[r2SCAN+U] monoclinic IrCoLa2O6 (No. 14): volume = 12.6 Å³/atom
[r2SCAN+D3] rhombohedral zirconium nitride bromide (No. 166): density = 5.48 g/cm³, energy above competing phases = -183 meV/atom